Calculated properties

Formula	Space group	Theory	Remark	Energy of mixing from PtSe2 and SnSe2 in the P-3m1 structure [meV/atom]
Sn<sub>2</sub>PtSe<sub>6</sub>	R-3	LDA	doubtful: it includes the strain energy of another functional's geometry	-42.42